Calculated properties

compound & symmetry & system & theory & remark & result \\
\hline
gas-phase complex of MoOF$_{4}$ with HOSiH$_{2}$OSiH$_{2}$OH prior to their reaction to form Mo(OSiH$_{2}$OSiH$_{2}$OH)(OH)F$_{4}$ & - & singlet; path: proton relay through the neighboring OH; second reactant: a molecular model of a pair of neighbouring silanols; surface modeled: silica & ωB97X-D3(BJ) & - & entropy with respect to the infinitely separated reactants (298 K, 1 bar) -178.0 J/(mol K); net charge of the first reactant fragment from Hirshfeld population analysis -0.07 e \\
glassy InGaZnO$_{4}$ & - & O atom (of a hydroxyl; neighbours Zn at 2.00 Å (which has 5 O), Zn at 2.07 Å (4 O), In at 2.16 Å (6 O); H at 0.994 Å; 0.99 Å from the defect) at interstitial H (charge +1; as a hydroxyl; nearest metals Zn at 2.3 Å, Zn at 2.4 Å, Zn at 2.5 Å, In at 2.5 Å and In at 2.7 Å), 1 eV broadening, energy scale calibrated to ZnO's measured peak & LAK with a full core hole on r2SCAN geometries & not checked against measurements; a learned potential made the glass & O K-edge absorption cross section at the 1st of 2 peaks 1.11 Mb; O K-edge XAS peak cross-section (peak 2 of 2) 1.28 Mb \\
Si & - & Cr interstitial (Cr$_{i}$), charge +1, spin 5/2, about Td symmetry, nucleus: Si with 4 Si at 2.33 to 2.42 Å and 1 Cr at 2.47 Å, 2.47 Å from the atom with the most spin, mean of 4 alike & DD-PBE0 on HSE06 geometries & - & net unpaired spin inside the atomic Voronoi polyhedron 0.110 electrons \\
interstitial H near the SiO$_{2}$/Si(110) interface & - & 2.2 Å into the Si from interface 1, bonded to 2 Si at charge +1, bonded to 1 Si at charge -1 & HSE06 hybrid DFT & one site in one model; one charge is only metastable; this method missed its lab check; includes rebonding & charge transition level above the Si VBM for 0 → +1, at the fixed geometry of the initial charge state 0.87 eV; E$_{rel}$ (q: 0 → +1, after the vertical transition) 0.38 eV; offset ΔQ of the potential energy minima in the configuration coordinate diagram, +1/0 5.5 amu^½ Å \\
gas-phase electron-impact dissociative ionization e + AgCl(CO) → AgCl⁺ + CO + 2e & - & - & r2SCAN-D4//ωB97X-D3(BJ) & not checked against measurements & 0 K thermochemical threshold energy 11.36 eV \\
In-Ga-Zn oxide (amorphous, 1:3:2 metal atomic ratio) & - & H atom (neighbours Ga at 1.58 Å (which has 3 O); nearest O at 2.54 and 2.62 Å) at interstitial H (charge -1; as H on metal; nearest metals Ga at 1.6 Å, Ga at 2.5 Å, Zn at 2.8 Å, Zn at 2.9 Å and Zn at 3.4 Å) & HSE06 on r2SCAN geometries & such values missed their lab check, which had only other elements; a learned potential made the glass; usually not the lowest form at this charge; includes a lasting rearrangement of the glass & ²H NMR quadrupolar coupling parameter C_Q 0.069 MHz; EFG asymmetry parameter η 0.08 \\
amorphous gallium zinc oxide with an atomic Ga:Zn ratio of 1:2 & - & O vacancy (charge +1; the missing O was bonded to 1 Ga and 2 Zn; nearest metals Ga at 1.7 Å, Zn at 1.9 Å, Zn at 2.3 Å, Ga at 3.0 Å and Ga at 3.5 Å) & HSE06 hybrid DFT & not checked against measurements; a learned potential made the glass & relative energy E$_{rel}$ (zero at the mean of the two neighboring charge states, positive for a never-stable form) 1.32 eV \\
cubic In$_{2}$O$_{3}$ & - & vacancy–Mg defect pair (V$_{In}$–Mg$_{In}$), charge -1, spin 1/2, on the In site with 6 O at a mean 2.18 Å and the In site with 6 O at a mean 2.19 Å, about C1 symmetry, nucleus: In with 6 O at 2.09 to 2.49 Å, 3.33 Å from the atom with the most spin & PBEsol on HSE06 geometries & the isotropic part lacks core polarization & ¹¹⁵In isotropic hyperfine constant -34.3 MHz; b(¹¹⁵In) (A∥ = a + 2b) 1.18 MHz \\
AuCu3-type LaSn$_{3}$ & - & r2SCAN structure & HSE06 hybrid DFT & - & resistivity–mean free path product, constant-λ approximation 9.67 ×10⁻¹⁶ Ω m² \\
amorphous Al2O3 with 7.2 OH per nm² & - & reaction [C4H12NSi]* + Mo(cht)(CO)3 → [C4H12NSi]Mo(cht)(CO)2* + CO (Mo(cht)(CO)3 = tricarbonyl(cycloheptatriene)molybdenum) at a full inhibitor layer of bis(dimethylamino)dimethylsilane (bound by SiMe2(NMe2)2 + H* → SiC4H12N* + C2H7N; 1.8 per nm²), 1.11 nm² cell & rev-vdW-DF2//r2SCAN+rVV10 & not checked against measurements; one patch of a glass that a learned potential made; the slab has a lower form & reaction energy before product desorption, relative to the separated reactants 1.01 eV; reaction energy from the separated reactants to the separated products 1.20 eV \\
a shorted capacitor of polar (Pca21) Hf0.5Zr0.5O2 (001) between Ti-ended TiN(111) electrodes & - & 8 cation planes thick, ordered alloy, rock-salt TiN strained to fit the film, abrupt single-domain model, polarization counted from cubic fluorite, with Ti in place of all the outermost cations at its top interface, polarized toward the top interface & LDA on r2SCAN+rVV10 geometries & not checked against measurements; sensitive to spin; the film became distorted at an interface & E$_{z}$ in the film (+z along the out-of-plane polarization) -0.9 MV/cm \\
gaseous LaCl2(SH)⁺ & - & doublet, cation of: dichloro(sulfanyl)lanthanum & ωB97X-D3(BJ) & - & highest Hirshfeld-partitioned spin population at a single Cl center 0.19; Hirshfeld spin population on the sulfanyl ligand 0.80 \\
rutile GeO$_{2}$ & - & substitutional Br impurity at the O site (Br$_{O}$) & DD-RSH-CAM & - & minimum Br–Ge interatomic distance in charge state +1 2.23 Å; Br off-site displacement, q = +1 0.25 Å \\
CH$_{3}$CHC(O)CHCCHC* → CH$_{2}$CHC(O)CHCCHC* + H* on Ru(0001) & - & - & harmonic transition-state theory on rev-vdW-DF2 & this method missed its lab check on barriers & log10(k$_{1}$/s⁻¹), forward step, T = 200 °C 10.3; log10(k$_{1}$/s⁻¹), forward step, T = 300 °C 10.8; log10(k$_{1}$/s⁻¹), forward step, T = 400 °C 11.1; log10 of the reverse rate constant in s⁻¹ at 300 °C, per site at unit coverages 5.3 \\
ferroelectric LiNbO$_{3}$ & No. 161 & substitutional Ru impurity at the Li site (Ru$_{Li}$) & r2SCAN with HSE06 band edges & less sure for a partly filled d or f shell; an unsure finite-size correction; the carriers may be the host's own; a charge may not be stable; the host's gap is unsure & (+7/+6) charge transition level above the VBM 0.63 eV; (+7/+6) charge transition level below the CBM 4.40 eV; (+6/+5) charge transition level above the VBM 0.75 eV; (+6/+5) charge transition level below the CBM 4.28 eV \\
bare monoclinic HfO2(-111) & - & surface Hf atom (bonded to 6 O and H, and to C of the adsorbate; 1.5 Å below the adsorbate-free surface's top heavy atom) beside intact adsorbed HfCp(NMe2)3, coverage 0.76 per nm² & r2SCAN+rVV10 & - & length of the shortest hafnium–oxygen bond 2.06 Å; longest Hf-O bond distance 2.15 Å; internuclear distance of the hafnium-hydrogen bond 2.29 Å; surface–adsorbate Hf–C bond length 2.79 Å \\
acetic acid adsorbed on bare Si0.5Ge0.5(100), with buckled dimers (p(2×2)) & - & coverage 0.82 per nm², intact & rev-vdW-DF2//r2SCAN+rVV10 & the same calculation in r2SCAN+rVV10 missed its lab check; one random arrangement of the alloy & adsorption energy, defined as E(adsorbate/surface) − E(surface) − E(free adsorbate) -1.15 eV \\
cubic RuSi & No. 221 & C interstitial (C$_{i}$), under 1 bar each of CH4 and H2, if no compound forms & r2SCAN meta-GGA & not checked against measurements & log₁₀ solubility of C (C/host atomic ratio) at 100 °C -55.5; log₁₀ solubility of C (C/host atomic ratio) at 400 °C -28.4; log₁₀ solubility of C (C/host atomic ratio) at 800 °C -15.6 \\
η-AuSn$_{4}$ & No. 68 & r2SCAN structure, axes c < a < b & r2SCAN + SOC & - & ballistic conductance per unit area across the (111) plane 0.485 ×10¹⁵ S/m² \\
*CH$_{2}$CHO + *O → *CH$_{2}$CO + *OH on Mo(110) & - & - & harmonic transition-state theory on rev-vdW-DF2 & this method missed its lab check on barriers & base-10 logarithm of the per-site forward rate constant in s⁻¹ at 200 °C and unit coverages -2.9; base-10 logarithm of the per-site forward rate constant in s⁻¹ at 300 °C and unit coverages -0.1; base-10 logarithm of the per-site forward rate constant in s⁻¹ at 400 °C and unit coverages 1.9; log10 of the reverse rate constant in s⁻¹ at 300 °C, per site at unit coverages 7.0 \\
interstitial H near the HfO$_{2}$/Si(001) interface & - & 3.7 Å into the Si from interface 1, the upper (001) face of Si against HfO2, bonded to 2 Si at charge +1, bonded to 1 Si at charge -1 & HISS & one site in one model; a metastable level in HSE06; its depth differs with its charge; the same calculation in HSE06 missed its lab check & E$_{t}$ − E$_{v}$ (0/-1), Si 1.14 eV \\
In-Ga-Zn oxide (amorphous, 10:1:1 metal atomic ratio) & - & O atom (bonded to 4 In; 2.58 Å from the defect) at interstitial H (charge -1; as a hydroxyl; nearest metals Zn at 2.5 Å, In at 2.6 Å, In at 2.6 Å, In at 3.0 Å and In at 3.3 Å) & r2SCAN meta-GGA & such values missed their lab check; a learned potential made the glass; it may ionize in a larger cell; metals trap two of the electrons, and in HSE06 such forms are almost never as stable as charge +1 & ¹⁷O quadrupole coupling constant (C_Q) 1.64 MHz; EFG asymmetry parameter η 0.46 \\
HI on Rh(111) & - & - & optB88-vdW//rev-vdW-DF2 & the same calculation in rev-vdW-DF2 missed its lab check on binding energies; some starts fell apart, so it may be short-lived & harmonic Gibbs free energy of adsorption at 10 Pa and 200 °C 0.27 eV; harmonic Gibbs free energy of adsorption at 10 Pa and 300 °C 0.48 eV; harmonic Gibbs free energy of adsorption at 10 Pa and 400 °C 0.68 eV \\
amorphous MoO3 with 4.1 OH per nm² (a model of molybdenum's native oxide) & - & reaction O-H* + butanal → O-(butanal·H)*, 1.46 nm² cell & HSE06-D3(BJ)//r2SCAN+rVV10 & r2SCAN+rVV10 missed its lab check on barriers; from a constrained structure, not a true saddle; one patch of a glass that a learned potential made & energy barrier with respect to the adsorbed state 0.64 eV; TS energy relative to separated reactants -0.29 eV \\
an isolated pair of neutral Zn and Pb atoms & - & lowest electronic state found, head-on collision, by centre-of-mass energy & scalar-relativistic MP2 & not checked against measurements; lacks spin-orbit coupling, which matters here & minimum interatomic separation R$_{min}$ in a collision at 1 eV 2.095 Å; minimum interatomic separation R$_{min}$ in a collision at 3 eV 1.920 Å; minimum interatomic separation R$_{min}$ in a collision at 10 eV 1.672 Å; minimum interatomic separation R$_{min}$ in a collision at 30 eV 1.427 Å; minimum interatomic separation R$_{min}$ in a collision at 100 eV 1.159 Å \\
amorphous SiCN:H dielectric whose H atomic fraction is 21% (represented by Si$_{46}$N$_{32}$C$_{26}$H$_{28}$) & - & one Ar atom, at one cell's lowest site, centred 2.35 Å from the nearest atom of the undisturbed glass, closest contact Ar to H 2.39 Å & PBE0-D3(BJ) on r2SCAN+rVV10 geometries & not checked against measurements; the glass is a bond-switching model & ΔE$_{sol}$ (free gas → dissolved state, negative if exothermic) -0.24 eV \\
Gd/F co-substituted anatase TiO$_{2}$ with 1 Gd on the Ti sublattice and 1 F on the O sublattice per 8 f.u. & - & lowest arrangement found, stress-free, space group Cm, the ideal anatase cell's axes a ≤ b & DFT-LDA & not checked against measurements; includes local shifts around the defects & average a-axis polar displacement of titanium atoms 0.021 Å; average Ti polar off-centering along b 0.000 Å; average polar displacement of Ti along c 0.059 Å \\
gas-phase reaction Hf2I8 → 2 HfI4 & - & - & RPBE//PBE0-D3(BJ) & not checked against measurements & ΔH$_{diss}$(298 K) -44.9 kJ mol⁻¹ \\
bare anatase TiO2(101) & - & ordered monolayer of the phosphonic acid C8H19O3P (R-PO(OH)2 → RPO3H* + H*, R = octyl, H* on a surface anion) & rev-vdW-DF2 & not checked against measurements; a small difference, which magnifies errors; at one density or more, protons moved, so the layer isn't quite the equation's product & ΔE$_{rxn}$ per additional molecule for a coverage change from 3.45 to 5.17 nm⁻² (exothermic if negative) -1.9 eV \\
the gas-phase dissociative ionization e⁻ + HfCl4(py) → HfCl3(py)⁺ + Cl + 2 e⁻ & - & py: pyridine & B2GP-PLYP-D3(BJ)//ωB97X-D3(BJ) & not checked against measurements & 0 K thermochemical threshold energy 10.34 eV \\
orthorhombic Y$_{3}$Ru & No. 62 & r2SCAN structure, axes c < a < b & r2SCAN meta-GGA & - & average carrier speed at the Fermi level 2.50 ×10⁵ m/s \\
MnP-type IrSi & Pnma & r2SCAN structure, axes b < a < c & LAK & the lattice has imaginary phonons at 295 K in one or more functionals & resistivity–mean free path product for transport along a, constant-λ approximation 72.9 ×10⁻¹⁶ Ω m²; ρ₀λ product along b (constant mean free path approximation) 8.25 ×10⁻¹⁶ Ω m²; ρλ along the c axis at constant λ 25.9 ×10⁻¹⁶ Ω m²; product of bulk resistivity and electron mean free path ρ$_{0λ}$ (constant λ, conductivity averaged over directions) 17.3 ×10⁻¹⁶ Ω m² \\